1. LaNi2Rh3 (space group P6/mmm), (10-11) slab, half a plane of Ni termination above LaRh2: r2SCAN meta-GGA work function 3.89 eV
2. Ba5Sb3 (space group P63/mcm), (0001) slab, half a plane of Ba termination above Ba3Sb3: r2SCAN+rVV10 work function 1.56 eV
3. HfZrAu (space group I4mm), (1 0 1) slab, Au termination above Hf: r2SCAN meta-GGA work function 4.26 eV
4. β-YAl3, (10-11) slab, half a plane of YAl termination above Y: r2SCAN meta-GGA work function 3.40 eV
5. Tm2ReB6 (space group Pbam), (100) surface, ending in B over half a plane of B and Tm: r2SCAN meta-GGA work function 4.14 eV
6. Fe2MoAl (space group Fm-3m), (100) surface, ending in MoAl over 2 Fe: r2SCAN meta-GGA work function 4.28 eV
7. Sc3Rh4Zn (space group R-3m), (0001) slab, half a plane of Zn termination above Rh: r2SCAN meta-GGA work function 4.23 eV
8. MnPt2Cu (space group P4/mmm), (100) surface, ending in MnPt over PtCu: r2SCAN meta-GGA work function 4.73 eV
9. Sr2CuInO3S (space group P4/nmm), (102) surface, ending in O over In, SrO and Cu: r2SCAN meta-GGA work function 3.16 eV
10. LaY2Cu2Al7 (space group R-3m), (10-11) surface, ending in Y over Al: r2SCAN meta-GGA work function 3.26 eV
11. Sr3Rh8B6 (space group Fmmm), (111) surface, ending in half a plane of Rh over Sr: r2SCAN meta-GGA work function 3.01 eV
12. Pt5InP (space group P4/mmm), (1 0 0) slab, Pt3P termination above Pt2In: r2SCAN meta-GGA work function 5.41 eV
13. Th7Ir3 (space group P63mc), (0001) slab, 4 Th termination above 3 Th: r2SCAN meta-GGA work function 3.04 eV
14. Mg2Rh3Te (space group P-3m1), (10-10) surface, ending in half a plane of RhTe over MgRh: r2SCAN meta-GGA work function 4.43 eV
15. Nb3Al2N (space group P4132), (1 1 1) slab, Nb (out of Nb3N) termination above Al: r2SCAN meta-GGA work function 4.07 eV
16. ScZr6In (space group P4/mmm), (100) surface, ending in 4 Zr over ScZr2In: r2SCAN meta-GGA work function 3.79 eV
17. Heusler Co2ZrAl, (1 1 1) slab, half a plane of Zr termination above Co: r2SCAN meta-GGA work function 3.01 eV
18. EuPtAs (space group I41md), (0 0 1) slab, half a plane of Eu termination above Pt: r2SCAN meta-GGA work function 2.45 eV
19. TmIr2 (space group Fd-3m), (100) surface, ending in 2 Ir over Tm: r2SCAN meta-GGA work function 4.73 eV
20. Ba2GaSn3 (space group Cm), (1 0 0) slab, Ba termination above Sn: r2SCAN meta-GGA work function 1.58 eV
21. Ca5Ag4Zn (space group P4/mmm), (001) surface, ending in Ca over Ag, Ca and Zn: r2SCAN meta-GGA work function 2.98 eV
22. HfMnSi (space group Pnma), (0 0 1) slab, Hf termination above Si: r2SCAN meta-GGA work function 3.78 eV
23. Li(O2)4 (space group P2/m), (0 0 1) slab, 2 O termination above 2 O: r2SCAN+rVV10 work function 5.12 eV
24. Y2CdGe2 (space group P4/mbm), (1 0 0) slab, half a plane of Cd termination above Ge: r2SCAN meta-GGA work function 4.01 eV